| Formula | Space group | Method | Poisson's ratio (Voigt–Reuss–Hill average) | Polycrystalline longitudinal elastic wave velocity vl [km s⁻¹] | Isotropic aggregate VS [km s⁻¹] | Debye temperature from elastic wave velocities [K] |
|---|---|---|---|---|---|---|
| Zr2Rh6B | Fm-3m | DFT (PBEsol) | 0.298 | 6.104 | 3.273 | 450.9 |
| MgTiIrRh | F-43m | HSE06 hybrid DFT | 0.258 | 5.831 | 3.328 | 453.1 |